First-principles data

DFT-r2SCAN predicts that Y6Al2N [Fm-3m] has a calculated band gap of 0.0 eV.

DFT-r2SCAN predicts that a Ta atom occupying a Cu lattice site in infinite-layer CaCuO2 (substitution level 1/8) has a substitution energy of -3.6 eV.